Simulation summary

| Compound | Theory | Remark | Enthalpic barrier at 298 K from infinitely separated reactants along the doublet reaction path [kJ/mol] |
|---|---|---|---|
| abstraction reaction RuCl4 + SiH3 → RuCl3 + SiH3Cl in the gas phase | r²SCAN-D4//ωB97X-D3(BJ) | the same calculation in ωB97M-V missed its lab check on activation energies; a ground state's spin is unsure | -16.6 |